{"compound": "amorphous SiO2 with 4.1 OH per nm²", "system": "reaction O-SiH2(NEt2)* → O-SiH3* + EtN=CHMe (β-hydride elimination; following O-H* + SiH2(NEt2)2 → O-SiH2(NEt2)* + HNEt2; the grafted Si is bonded to one O of the surface), 1.45 nm² cell", "method": "rev-vdW-DF2//r2SCAN+rVV10", "remark": "not checked against measurements; one patch of a glass that a learned potential made", "activation energy Ea [eV]": 2.59, "Ea,rev (from adsorbed products) [eV]": 1.36}
{"compound": "hydrogen-passivated (2×1) reconstruction of the silicon (001) surface, outside the reaction site", "system": "reaction Ge2H6(g) → Ge2H5* + H* (dissociative adsorption) at the two atoms of one dimer (bare Si and bare Si), 2.36 nm² cell", "method": "HSE06-D3(BJ)//r2SCAN+rVV10 with a ωB97M-V cluster correction", "remark": "r2SCAN+rVV10 missed its lab check on barriers", "activation barrier relative to the adsorbed state [eV]": 0.35, "apparent barrier referenced to separated reactants [eV]": -0.25, "reverse reaction barrier [eV]": 2.55, "energetic span of the reaction path (largest rise from any state to a later one) [eV]": 0.35}